Simulation summary

compound & symmetry & system & method & DOS within ~0.2 eV of EF [states/eV per atom] \\
\hline
HfRuNiSi2(100) slab & I-4m2, tetragonal & film 3.8 angstroms in thickness & r²SCAN & 0.425 \\
Sc2PdSi2 & - & thin (100)-oriented layer, ~13 Å thick, indexed on the ordered crystal's axes, outermost Sc replaced by Lu & GGA-PBEsol & 0.599 \\